Within r2SCAN, BaAgGa2Sn (space group Imm2) is found to have a product of resistivity and electron mean free path along the least favourable axis of 28.9 ×10⁻¹⁶ Ω m².